DFT results

Calculations on MnCo2(0001) (space group P-3m1) (17.9-Å-thick slab) with PET-OMat-S (machine-learned potential) yield an E_surf of 2.16 J m⁻².
With PET-OMat-S (machine-learned potential), we obtain for Fe2GaN3(010) (space group Imm2) (18.9-Å-thick slab) an E_surf of 1.53 J m⁻².
Calculations on the (010) surface of HfSiO4 (space group Cmmm) (9.8 Å film) with PBEsol yield an E_surf of 1.54 J m⁻².
With r2SCAN, we obtain for SrGeTeS6(11-20) (space group P312) (6.3-Å-thick slab) (remark: doubtful: it includes the strain energy of another functional's geometry) an E_surf of -0.24 J m⁻².
Experimentally, the (110) surface of GaP (F-43m) has a surface energy of 1.5 J/m² (single crystal, (110) face, indentation bend fracture). Calculations on zinc-blende GaP(110) (space group F-43m) (5.8-Å-thick slab) with vdW-DF-C09 (remark: doubtful: it includes the strain energy of another functional's geometry) yield an E_surf of 1.07 J m⁻².
With PBE, we obtain for ordered Ta0.5Nb0.5N(100) (space group Imm2) (7.3-Å-thick slab) (remark: doubtful: it includes the strain energy of another functional's geometry) an E_surf of 2.97 J m⁻².
With PET-MAD-S 1.6 (machine-learned potential), we obtain for the (11-20) surface of AgCuAl (space group P3m1) (7.0 Å film) an E_surf of 1.20 J m⁻².
Calculations on C40 TaGe2(0001) (6.7-Å-thick slab) with PBEsol yield an E_surf of 2.07 J m⁻².
Calculations on the (001) surface of rock-salt PbTe (space group Fm-3m) (19.3 Å film) with PET-OMAD-S (machine-learned potential) yield an E_surf of 0.20 J m⁻².
With PBE, we obtain for ordered W0.5Mo0.5N(10-10) (space group P-3m1) (7.3-Å-thick slab) (remark: doubtful: it includes the strain energy of another functional's geometry) an E_surf of 2.01 J m⁻².
Calculations on Ta2WMo2(100) (space group C2/m) (6.5-Å-thick slab) with PBE yield an E_surf of 3.08 J m⁻².
Calculations on LaPtIn(10-10) (space group P-62m) (13.4-Å-thick slab) with PBE yield an E_surf of 1.03 J m⁻².